Computed values

When wurtzite-type GaN (biaxially strained (+1%) (0001) film, coherent polarization reversal through the layered hexagonal phase) is calculated with r2SCAN, the spontaneous polarization (half the charge switched along c) is 129.8 μC/cm².
When the gas-phase dissociation WHF4 → WF4 + H is calculated with CCSD(T)//ωB97X-D3(BJ) (remark: not checked against measurements), the bond dissociation energy at 0 K is 2.26 eV.
We ran LAK on r2SCAN geometries on an In atom (neighbours O at 2.06, 2.08, 2.16, 2.28 and 2.38 Å; H at 2.35 Å; nearest metal Zn at 3.18 Å; 2.35 Å from the defect) at interstitial H (charge 0; as H on metal; nearest metals Zn at 1.7 Å, Zn at 1.8 Å, In at 2.4 Å, Zn at 2.5 Å and In at 3.2 Å) in amorphous InGaZnO4 (remark: a learned potential made the glass; the isotropic part lacks core polarization; this form is never the stable one in HSE06) and found that its isotropic ¹¹⁵In hyperfine coupling is -119 MHz, its principal ¹¹⁵In hyperfine value (smallest in size) is -115 MHz, its principal ¹¹⁵In hyperfine value (middle in size) is -119 MHz and its principal ¹¹⁵In hyperfine value (largest in size) is -123 MHz.
We ran detailed balance with unit sticking on optB88-vdW//rev-vdW-DF2 on SiF$_{2}$ adsorbed on the (10$\bar{1}$2) facet of TaSi$_{2}$ with Si as the terminating layer (remark: the same calculation in rev-vdW-DF2 missed its lab check on binding energies) and found that its log10 of the desorption rate constant in s⁻¹ (200 °C) is -0.7, its log10 of the desorption rate constant in s⁻¹ (300 °C) is 2.2 and its log10 of the desorption rate constant in s⁻¹ (400 °C) is 4.3.
When the reaction AlH(CH₃)₂Cl* + RuCl₃* → Al(CH₃)₂Cl* + RuHCl₃* on the Al-terminated RuAl(100) surface is calculated with harmonic transition-state theory on optB88-vdW//rev-vdW-DF2 (remark: the same calculation in rev-vdW-DF2 missed its lab check on barriers; the barrier may be far too high, as the path may not begin at the reactant's lowest pose), the log10 of the backward rate constant in s⁻¹ (300 °C, per site at unit coverages) is 1.3.
We ran RPBE ΔSCF on r2SCAN+rVV10 geometries on a C atom (bonded to 3 H and Al; one of 3 alike) of gaseous trimethylaluminium (AlMe3) (isolated gas-phase molecule) (remark: its lab check passed, but lacked some of these elements) and found that its core-level C 1s binding energy (from the vacuum level, calibrated to one measured line) is 289.44 eV and its core-level C 1s binding-energy shift (relative to C bonded to 4 H in gaseous CH4) is -1.40 eV.
When bis(cyclopentadienyl)ruthenium adsorbed on a full inhibitor layer of acetic acid (bound by AcOH + OH* → C2H3O2* + H2O; 3.4 per nm²), less one molecule per cell, on OH-terminated amorphous SiO$_{2}$ (4.1 OH nm⁻²) (10 Pa gas pressure, 1.45 nm² cell) is calculated with transition-state theory on rev-vdW-DF2//r2SCAN+rVV10 (remark: not checked against measurements; one patch of a glass that a learned potential made; the slab has a lower form; with estimated vibrations), the log10 of the equilibrium fractional coverage by the intact molecule, ignoring reactions (250 °C) is -7.9.
When Vac$_{Ti}$-mediated Ta$_{Ti}$ diffusion in C54 TiSi$_{2}$ (path: the lowest for long-range travel) is calculated with PBEsol (remark: not checked against measurements), the migration barrier is 4.95 eV.
When a Ga atom (bonded to 4 O; 2.97 Å from the defect) at interstitial H (charge +1; as a hydroxyl; nearest metals Zn at 2.4 Å, Zn at 2.6 Å, In at 2.7 Å, In at 2.7 Å and In at 2.8 Å) in a-InGaZnO (In:Ga:Zn = 2:2:1) is calculated with HSE06 on r2SCAN geometries (remark: such values missed their lab check; a learned potential made the glass), the quadrupole coupling C_Q of ⁷¹Ga is 14.2 MHz.
We ran PBEsol on r2SCAN geometries on Cu on Ti's site at the top of the slip by 1/2[1-10] on (110) in TiN (Fm-3m) (remark: not checked against measurements) and found that its segregation energy (on the site nearest the fault plane, negative if bound) is -0.814 eV.
We ran PBEsol on HSE06 geometries on Cu on Ti's site in rutile TiO2 (P42/mnm) (charge 0, spin 3/2, about C1 symmetry, nucleus: Cu with 6 O at 1.96 to 1.99 Å, part of the defect and with the most spin) (remark: transition-metal guests' couplings missed their lab check; a lower, rearranged state exists; much of the isotropic part may be the PAW potential's error; the orbital term is left out, and may be large) and found that its isotropic ⁶³Cu hyperfine coupling a is -119 MHz.
We ran harmonic transition-state theory on optB88-vdW//rev-vdW-DF2 on the decomposition CH$_{2}$CHC* → CHCHC* + H* over Si-terminated PtSi(011), indexed with b < a < c (remark: the same calculation in rev-vdW-DF2 missed its lab check on barriers) and found that its log10 of the forward rate constant in s⁻¹ (200 °C) is -1.8, its log10 of the forward rate constant in s⁻¹ (300 °C) is 0.8, its log10 of the forward rate constant in s⁻¹ (400 °C) is 2.6 and its log10 of the backward rate constant in s⁻¹ (300 °C, per site at unit coverages) is 4.1.
We ran HSE06 on r2SCAN geometries on a Zn atom (neighbours O at 1.85, 1.90 and 1.93 Å; nearest metal Ga at 3.11 Å; 2.38 Å from the defect) at interstitial H (charge +1; as a hydroxyl; nearest metals Zn at 2.4 Å, Ga at 2.4 Å, In at 2.7 Å, Zn at 3.1 Å and In at 3.1 Å) in amorphous In-Ga-Zn oxide (In:Ga:Zn = 1:3:2) (remark: such values missed their lab check; a learned potential made the glass) and found that its quadrupole coupling C_Q of ⁶⁷Zn is 52.5 MHz and its field-gradient asymmetry η is 0.38.
When CHCHO* → HCO* + CH* on W(110) is calculated with RPBE//rev-vdW-DF2 (remark: not checked against measurements), the reaction energy (each species adsorbed separately) is -0.89 eV.
We ran r2SCAN on Cu substituting for Si at the Σ7 (321)[-111] symmetric tilt grain boundary in diamond-cubic Si (most stable site, charge 0, one solute atom per 1.66 nm²) and found that its shortest Cu-Si distance from the solute is 2.26 Å, its Bader charge of the Cu solute is -0.37 e, its Hirshfeld magnetic moment of the Cu solute is 0.13 μB and its Voronoi volume of the Cu solute is 18.2 Å³.
We ran scalar-relativistic LDA on a free pair of neutral silicon and osmium atoms (lowest state identified, atoms colliding head-on, vs. initial relative kinetic energy) (remark: not checked against measurements) and found that its distance of closest approach (at 300 eV) is 0.797 Å, its distance of closest approach (at 1000 eV) is 0.566 Å and its distance of closest approach (at 3000 eV) is 0.3971 Å.